{"compound": "SnSi3C4", "space_group": "P3m1, No. 156", "method": "PBEsol+SOC", "remark": "doubtful: it includes the strain energy of another functional's geometry", "ΔEf [eV atom⁻¹]": 0.12}
{"compound": "VTaPtS6", "system": "two-dimensional structure", "method": "MACE-MPA-0 (machine-learned potential)", "ΔEf [eV atom⁻¹]": -0.67}
{"compound": "linzhiite (iron disilicide)", "method": "MACE-MPA-0 (machine-learned potential)", "ΔEf [eV atom⁻¹]": -0.39, "lab value": "formation enthalpy -77.8 kJ/mol (tetragonal)"}
{"compound": "In4PAs2Sb", "space_group": "R3m, No. 160", "method": "GGA-PBEsol", "ΔEf [eV atom⁻¹]": -0.14}
{"compound": "Sn2GeSiO8", "space_group": "P2/m, No. 10", "method": "GGA-PBEsol", "ΔEf [eV atom⁻¹]": -1.95}
{"compound": "Sn5C7Si4", "space_group": "P3m1", "method": "GGA-PBE", "remark": "doubtful: it includes the strain energy of another functional's geometry", "ΔEf [eV atom⁻¹]": 0.88}
{"compound": "calcium dihydride", "space_group": "P42/mnm, No. 136", "method": "PW91", "remark": "doubtful: it includes the strain energy of another functional's geometry", "ΔEf [eV atom⁻¹]": -0.48, "lab value": "CaH2 (orthorhombic, C29 type, Pnma): formation enthalpy -45.1 kcal/mol"}
{"compound": "Sn2Sr3O7", "space_group": "Cmcm, No. 63", "method": "GGA-PBEsol", "ΔEf [eV atom⁻¹]": -2.44}
{"compound": "TaOTe", "space_group": "Pmn21, No. 31", "method": "GGA-PBE", "remark": "doubtful: it includes the strain energy of another functional's geometry", "ΔEf [eV atom⁻¹]": -1.14}
{"compound": "Si2CGe", "space_group": "Cm, No. 8", "method": "GGA-PBE", "ΔEf [eV atom⁻¹]": 0.23}
{"compound": "AlGaBi2", "space_group": "P3m1", "method": "PET-OMat-S (machine-learned potential)", "ΔEf [eV atom⁻¹]": 0.08}
{"compound": "ZrHf5C2N4", "space_group": "P-3m1, No. 164", "method": "GGA-PBE", "ΔEf [eV atom⁻¹]": -1.63}
{"compound": "PdTi2ZrSi4", "space_group": "Pm, No. 6", "method": "PET-OMat-S (machine-learned potential)", "ΔEf [eV atom⁻¹]": -0.61}
{"compound": "InCo4Ge3", "space_group": "R3, No. 146", "method": "GGA-PBEsol", "ΔEf [eV atom⁻¹]": -0.12}
{"compound": "Pd9Fe2Mn", "space_group": "P4/mmm, No. 123", "method": "MACE-MPA-0 (machine-learned potential)", "ΔEf [eV atom⁻¹]": -0.15}
{"compound": "Ge8S2Se5Te", "space_group": "Pm, No. 6", "method": "r2SCAN meta-GGA", "remark": "doubtful: it includes the strain energy of another functional's geometry", "ΔEf [eV atom⁻¹]": -0.17}